wurtzite AlN (#186), point defect Tc(Al), charge +2, spin 1, about C3v symmetry, nucleus: N with 4 Al at 1.88 to 1.96 Å, 2.92 Å from the atom with the most spin by DD-PBE0 on HSE06 geometries -> ¹⁴N isotropic hyperfine coupling constant -0.56 MHz, axial part b of the ¹⁴N hyperfine interaction (A∥ = a_iso + 2b) 0.10 MHz, ¹⁴N nuclear quadrupole coupling constant 0.57 MHz, Voronoi atomic spin population ρ -0.005 electrons
α-GaN, point defect Pt(Ga), charge +2, spin 1/2, about Cs symmetry, nucleus: N with 3 Ga at 1.97 to 2.02 Å and 1 Pt at 1.98 Å, 1.98 Å from the atom with the most spin, mean of 2 alike by HSE06 -> ¹⁴N isotropic hyperfine coupling constant 16.8 MHz, axial part b of the ¹⁴N hyperfine interaction (A∥ = a_iso + 2b) 10.9 MHz, ¹⁴N nuclear quadrupole coupling constant 2.46 MHz, asymmetry parameter η 0.18, Voronoi atomic spin population ρ 0.196 electrons, s-projected spin magnetization within the atom's PAW sphere 0.008 electrons
c-BN, Mg(B)-Mg(B), charge 0, spin 1, about C2v symmetry, nucleus: N with 4 B at 1.54 to 1.58 Å, 2.38 Å from the atom with the most spin, mean of 4 alike by HSE06 (remark: probably depends on the cell's size) -> ¹⁴N isotropic hyperfine coupling constant 1.81 MHz, axial part b of the ¹⁴N hyperfine interaction (A∥ = a_iso + 2b) 1.25 MHz, ¹⁴N nuclear quadrupole coupling constant 0.41 MHz, asymmetry parameter η 0.69, Voronoi atomic spin population ρ 0.039 electrons, s-projected spin magnetization within the atom's PAW sphere 0.002 electrons